| compound | space group | system | theory | remark | result | experiment |
|---|---|---|---|---|---|---|
| SnZnRhLi | F4̄3m | - | HSE06 hybrid DFT | - | computed E_gap 0.00 eV | - |
| WScC₂ | R3̄m | - | r2SCAN meta-GGA | - | B0 270 GPa | - |
| (114)-oriented Y₇Li₃Ge₂S₈ surface | P1 | - | r2SCAN meta-GGA | - | surface energy σ 0.63 J m-2 | - |
| ordered CsSe₁.₅S₀.₅ | P2₁/c | - | r2SCAN+rVV10 | - | mean atomic volume 36.6 Å3/atom | - |
| NaCu5S3 | P6322 | - | r2SCAN+rVV10 | - | mean atomic volume 15.7 Å3/atom | - |
| (001)-oriented Th₅Mn₂Ni₂N₉ surface | Immm | - | r2SCAN+rVV10 | - | work function 2.37 eV | - |
| Ir₂La₂CsSi₇ | Cmcm | - | r2SCAN meta-GGA | - | E_f -0.70 eV atom⁻¹ | - |
| ZnIrY | Cmcm | neutral Zn vacancy, Zn-rich | r2SCAN meta-GGA | - | formation energy E_f 1.95 eV | - |
| perovskite TiHgO₃ | R3̄c | - | r2SCAN+U | - | crystallographic density Dx 8.60 g/cm^3; formation energy with respect to competing phases 76 meV/atom | - |
| Bi₇La₈IO₃₂ | P1 | - | r2SCAN meta-GGA | - | mean atomic volume 14.9 Å3/atom | - |
| MoLiO₂ | Cmc2₁ | - | r2SCAN+U | - | mean atomic volume 11.1 Å3/atom | - |
| RuHfBi₁₂Y₂O₂₄ | R3̄ | - | G0W0 with spin-orbit coupling | - | computed E_gap 1.70 eV | - |
| Al₂RuFe₂Si₃ | P1̄ | - | HSE06 hybrid DFT | - | computed smallest direct band-gap energy Eg,dir 0.53 eV; computed band-gap energy (incl. SOC) 0.15 eV | - |
| Zr3Si4SbSe | Amm2 | - | r2SCAN meta-GGA | - | mean atomic volume 18.5 Å3/atom | - |
| Al₄NiBeO₈ | Cmc2₁ | - | r2SCAN+U | - | E_f -3.03 eV atom⁻¹ | - |
| NiMg₃O₄ | Cmmm | - | r2SCAN+U | - | B0 178 GPa | - |
| Ta₅Ru₄O₁₈ | P4₂/mnm | - | r2SCAN meta-GGA | - | mean atomic volume 11.2 Å3/atom | - |
| Ge₂As₂S₆ClF | P1̄ | - | HSE06+D3 | - | E_f -0.54 eV atom⁻¹ | - |
| CoNi₂NaO₆ | C2/m | - | r2SCAN+U+rVV10 | - | shear modulus of elasticity 51 GPa; modulus of elasticity in tension 126 GPa | - |
| (100)-oriented MoWBiKO₈ surface | I4̄ | - | r2SCAN+rVV10 | - | surface energy σ 0.64 J m-2 | - |
| MnAl30GeO48 | P1 | - | r2SCAN meta-GGA | the magnetic order is undecided | largest local moment 4.05 μB | - |
| TaHfYO₆ | P2₁2₁2₁ | - | HSE06, of the electrons alone, at long wavelengths | - | refr. index 2.047; double refraction 0.027 | - |
| CrCuO₄ | P1̄ | - | r2SCAN+U+rVV10 | - | E_f -1.30 eV atom⁻¹ | - |
| AlGa₂Co₆Ta₃ | Immm | - | r2SCAN meta-GGA | - | net magnetic moment μ 0.50 μB per atom | - |
| ordered In₀.₇₅Al₀.₂₅N | Pmn2₁ | - | a fit to the RPA's screening (on r2SCAN's bands) | - | screening wavenumber 1.33 Å⁻¹ | - |
| InY₄Te₃ | Pm3̄m | - | r2SCAN meta-GGA | - | crystallographic density Dx 5.99 g/cm^3; formation energy with respect to competing phases 17 meV/atom; crystal binding energy relative to isolated atoms 4.54 eV atom⁻¹; total density of states (TDOS) at EF 0.34 per eV per atom | - |
| Co₂W₅Sc₄Li₂Na | P4/mmm | - | r2SCAN meta-GGA | - | Wulff-averaged surface energy 0.69 J m-2; proportion of the equilibrium particle surface occupied by the dominant facet type 74 %; ECS flatness 5.21; elongation of the equilibrium morphology 1; equilibrium crystal shape (ECS) sphericity Ψ 0.60; energy of formation of a 5 nm nanocrystal 0.157 eV atom⁻¹ | - |
| AgKSe | P6₃/mmc | - | r2SCAN meta-GGA | - | crystallographic density Dx 4.59 g/cm^3; formation energy with respect to competing phases -18 meV/atom; crystal binding energy relative to isolated atoms 2.90 eV atom⁻¹ | AgKSe (PbFCl type, P4/nmm): density = 4.84 g/cm³ (X-ray density, X-ray diffraction) |
| AuScO2 | R-3m | - | G0W0 with spin-orbit coupling | - | computed E_gap 3.15 eV | - |
| AlZn₂ | P3̄m1 | - | r2SCAN+rVV10 | - | computed E_gap 0.00 eV | - |
| (0001)-oriented TlHg₂Ti₄C₃ surface | R3m | - | r2SCAN meta-GGA | - | surface energy σ 0.47 J m-2 | - |
| ScCsTeSe | P6₃mc | - | r2SCAN+rVV10 | - | lowest E_f (antisite pair) 3.71 eV | - |